At the HSE06 on r2SCAN geometries level, a Zn atom (neighbours O at 1.83, 1.88 and 1.97 Å; nearest metal Zn at 2.80 Å; 2.24 Å from the defect) at interstitial H (charge +1; as a hydroxyl; nearest metals Zn at 2.2 Å, Ga at 2.4 Å, Zn at 2.6 Å, Zn at 2.7 Å and In at 2.7 Å) in a-InGaZnO₄ obtained at a quenching rate of 270 K ps⁻¹ (remark: such values missed their lab check; a learned potential made the glass) shows a ⁶⁷Zn C_Q of 50.5 MHz and a quadrupole asymmetry parameter η of 0.66.